Relaxed structures from a DFT study of these cases:
- a C dangling bond (backed by three Si) with Sb in place of the C near the interface of SiO2 on the polar faces of 4H-SiC
- a C dangling bond (backed by three Si) near the interface of SiO2 on the polar faces of 4H-SiC

They can include metastable forms and reference structures, such as a clean host or a free molecule. Learned potentials proposed many of the starting structures, and made any amorphous part.

A periodic cell (C90H7O63SbSi120), relaxed in HSE06:
281
Lattice="11.0972 0 0 -0.4268 11.089 0 -0.8096 0.6209 25.9901" pbc="T T T"
C 4.069 4.649 0.507
C 3.257 7.618 0.621
C 4.951 1.66 0.658
C 6.192 6.878 0.707
C 8.204 9.09 0.714
C 10.831 0.207 0.79
C 7.956 1.08 0.755
C 1.898 2.377 0.773
C 9.996 3.1 0.81
C 7.022 3.903 0.8
C 1.002 5.239 0.757
C 9.141 6.037 0.835
C 5.287 9.848 0.806
C 2.356 10.627 0.773
Si 3.635 2.913 1.237
Si 2.771 5.86 1.182
Si 5.742 5.151 1.299
Si 4.921 8.097 1.341
Si 2.038 8.867 1.325
Si 6.998 10.37 1.299
Si 1.463 0.679 1.4
Si 6.592 2.201 1.373
Si 0.614 3.552 1.405
Si 8.709 4.324 1.432
Si 7.866 7.349 1.361
Si 9.887 9.611 1.373
Si 4.046 11.09 1.381
Si 9.617 1.424 1.521
Si -0.248 6.447 1.473
C 2.757 5.856 3.13
C 3.623 2.914 3.168
C 5.729 5.13 3.202
C 7.879 7.34 3.242
C 4.888 8.087 3.225
C 1.913 8.818 3.215
C 7.03 10.336 3.212
C 1.47 0.683 3.274
C 6.593 2.169 3.257
C 0.62 3.616 3.279
C 8.73 4.368 3.295
C -0.224 6.58 3.307
C 9.999 9.54 3.252
C 4.038 11.057 3.258
C 9.597 1.412 3.353
Si 2.345 4.138 3.827
Si 4.453 6.358 3.829
Si 1.503 7.086 3.841
Si 6.596 8.591 3.847
Si 6.169 0.449 3.881
Si 3.186 1.196 3.867
Si 0.21 1.906 3.937
Si 8.292 2.648 3.916
Si 5.309 3.406 3.852
Si 10.443 4.846 3.912
Si 7.436 5.614 3.865
Si 9.582 7.822 3.885
Si 3.615 9.323 3.867
Si 0.623 10.038 3.868
Si 8.724 10.772 3.908
C 2.345 4.137 5.737
C 4.455 6.356 5.731
C 1.496 7.086 5.739
C 6.592 8.579 5.742
C 6.17 0.431 5.767
C 3.185 1.186 5.766
C 0.202 1.907 5.806
C 8.295 2.643 5.789
C 5.313 3.395 5.751
C 10.444 4.858 5.783
C 7.442 5.611 5.754
C 9.588 7.821 5.767
C 3.61 9.316 5.76
C 0.624 10.038 5.766
C 8.726 10.767 5.785
Si 1.484 0.676 6.404
Si 9.579 1.406 6.395
Si 6.584 2.15 6.388
Si 3.614 2.905 6.392
Si 0.644 3.638 6.387
Si 8.727 4.373 6.381
Si 5.73 5.125 6.365
Si 2.764 5.856 6.381
Si -0.213 6.591 6.369
Si 7.867 7.342 6.365
Si 4.887 8.079 6.373
Si 1.909 8.808 6.386
Si 10.014 9.542 6.398
Si 7.016 10.29 6.403
Si 4.037 11.038 6.395
C 5.727 5.123 8.246
C -0.209 6.593 8.244
C 7.865 7.344 8.238
C 1.481 0.678 8.292
C 9.578 1.4 8.262
C 6.581 2.137 8.267
C 3.615 2.896 8.288
C 0.647 3.637 8.261
C 8.732 4.368 8.255
C 2.761 5.852 8.278
C 4.888 8.075 8.266
C 1.909 8.806 8.276
C 10.014 9.545 8.281
C 7.016 10.29 8.291
C 4.036 11.03 8.289
Si 6.992 3.868 8.839
Si 9.165 6.125 8.825
Si 7.875 0.928 8.92
Si 4.883 1.661 8.944
Si 1.912 2.409 8.926
Si 10.042 3.115 8.852
Si 4.035 4.618 8.918
Si 1.055 5.356 8.91
Si 6.166 6.842 8.889
Si 3.191 7.575 8.915
Si 0.201 8.31 8.9
Si 8.299 9.056 8.903
Si 5.31 9.793 8.924
Si 2.333 10.531 8.916
Si -0.662 11.275 8.91
C 10.054 3.099 10.709
C 6.984 3.854 10.687
C 9.165 6.127 10.671
C 7.879 0.929 10.827
C 1.909 2.415 10.828
C 4.039 4.616 10.822
C 1.054 5.349 10.817
C 6.168 6.837 10.783
C 3.195 7.574 10.818
C 0.196 8.301 10.788
C 8.298 9.052 10.795
C 5.311 9.79 10.825
C 2.329 10.53 10.801
C -0.667 11.28 10.798
C 4.88 1.656 10.869
Si 8.734 4.36 11.091
Si 1.473 0.681 11.406
Si 5.772 5.099 11.388
Si -0.255 6.566 11.394
Si 7.884 7.305 11.385
Si 1.899 8.804 11.416
Si 10.015 9.548 11.393
Si 7.022 10.285 11.439
Si 9.588 1.431 11.455
Si 6.606 2.17 11.452
Si 3.602 2.907 11.5
Si 0.605 3.627 11.455
Si 2.766 5.849 11.452
Si 4.903 8.066 11.462
Si 4.022 11.003 11.479
C 8.74 4.34 12.813
C 1.477 0.68 13.26
C 5.819 5.084 13.266
C -0.283 6.533 13.292
C 7.903 7.27 13.278
C 1.88 8.798 13.288
C 10.017 9.559 13.26
C 7.022 10.28 13.325
C 9.583 1.453 13.43
C 6.621 2.179 13.382
C 0.564 3.628 13.404
C 2.785 5.861 13.354
C 4.921 8.057 13.401
C 4.02 10.982 13.4
C 3.582 2.924 13.459
Si 10.195 4.794 13.841
Si 7.64 5.438 13.789
Si 9.598 7.814 13.84
Si 8.357 2.883 13.872
Si 4.556 6.299 13.918
Si 1.422 7.074 13.89
Si 0.619 10.047 13.876
Si 8.73 10.773 13.931
Si 6.171 0.428 13.96
Si 3.161 1.149 13.959
Si 0.225 1.875 13.988
Si 5.349 3.417 13.957
Si 2.245 4.198 14.035
Si 6.666 8.526 13.956
Si 3.557 9.215 14.03
C 8.722 4.409 15.13
H 1.261 7.146 15.337
O 4.792 6.161 15.546
O 9.543 7.938 15.47
O 0.668 10.212 15.519
O 6.067 0.424 15.575
O 2.949 1.026 15.587
O 0.427 1.658 15.646
O 5.513 3.63 15.586
O 1.985 4.483 15.649
O 6.994 8.554 15.585
O 3.328 8.931 15.646
O 8.736 10.501 15.56
Si 8.488 8.99 16.125
Si 1.524 0.54 16.21
H 8.705 4.449 16.215
Si 5.179 4.912 16.514
Si 6.217 0.728 17.138
H 10.398 1.765 17.078
Si 2.391 5.128 17.086
O 2.435 6.742 17.082
Si 3.074 8.235 17.104
O 7.447 1.751 17.319
O 3.87 4.565 17.393
O 4.881 1.445 17.72
O 6.258 5.272 17.654
O 8.746 8.913 17.692
O 4.527 8.172 17.793
O 1.208 11.48 17.809
O 10.016 1.528 17.932
O 6.058 10.388 17.861
O 2.074 9.087 18.047
O 1.496 4.576 18.314
Si 8.604 2.124 18.381
O 8.697 3.744 18.519
Si 5.569 9.054 18.642
O 8.927 6.441 18.711
Si 8.383 7.953 18.936
Si 1.462 10.304 18.92
Si 4.533 2.199 19.113
O 6.773 8.061 19.052
O 2.967 2.569 19.226
Si 5.857 5.021 19.245
O 5.451 3.471 19.396
Si 8.674 5.037 19.495
Si 1.869 3.673 19.622
O 0.057 9.99 19.64
H 4.811 5.923 19.72
O 8.181 1.401 19.765
O 4.846 9.543 19.986
O 7.197 5.198 20.135
O 2.49 10.648 20.142
O 0.507 2.98 20.154
O 4.945 1.148 20.257
O 9.063 8.537 20.264
O 9.758 4.805 20.662
Si 4.035 10.756 20.651
Si -0.995 9.639 20.813
O 2.446 4.585 20.858
Si 8.671 1.104 21.269
Si -0.524 3.547 21.281
O 9.242 10.914 21.313
O 9.545 2.395 21.722
O 1.039 6.604 21.71
O -0.192 8.966 22.055
O 7.335 0.885 22.179
Si 1.661 5.171 22.154
O 4.472 10.688 22.206
O 0.422 4.145 22.472
Si 0.261 7.582 22.735
Si 5.59 11.531 23.036
O 10.024 6.788 23.254
O 2.544 5.417 23.486
O 5.23 1.612 23.788
O 1.353 7.829 23.916
O 8.828 4.479 24.091
O 9.762 2.136 24.344
O 4.217 3.739 24.278
O 5.052 6.067 24.303
O 4.033 8.328 24.282
O 6.736 8.295 24.306
O 2.312 10.139 24.341
O 8.6 10.584 24.318
O 6.068 10.661 24.297
O -0.009 11.404 24.347
O 2.664 1.624 24.374
Si 9.584 5.878 24.509
Si 3.694 5.195 24.608
Si 2.509 8.592 24.747
Si 4.12 2.233 24.757
Si 5.364 7.569 24.83
Si 7.276 9.766 24.844
Si 10.038 0.651 24.911
Si 1.498 11.387 24.919
Si 8.769 3.178 25.075
O -0.105 5.687 25.338
O 7.437 2.171 25.366
O 8.441 6.63 25.393
H 0.992 3.013 25.67
H 6.257 4.51 25.697
H 4.463 10.483 25.704
Sb -0.646 8.85 25.865
